[r2SCAN with a full core hole] amorphous InGaZnO4, O atom (neighbours Ga at 2.03 Å (which has 5 O), In at 2.04 Å (4 O), In at 2.22 Å (6 O); 2.34 Å from the defect) at an O vacancy (charge +2; the missing O was bonded to 2 In and 1 Ga; nearest metals In at 2.3 Å, In at 2.5 Å, Ga at 3.0 Å, In at 3.2 Å and Ga at 3.4 Å), 1 eV broadening, energy scale calibrated to ZnO's measured peak (remark: such values missed their lab check; a learned potential made the glass): oxygen K-edge XAS onset (0.25 Mb cross-section threshold) = 531.07 eV, E_centroid (O K-edge XAS, 528–548 eV) = 538.24 eV, O K-edge XAS peak position (1st of 4 peaks) = 532.4 eV, O K-edge NEXAFS peak energy (2nd peak out of 4) = 534.0 eV, E_peak (O K-edge absorption, peak 3 of 4) = 539.0 eV, 4th peak energy in O K-XANES (of 4 peaks) = 542.4 eV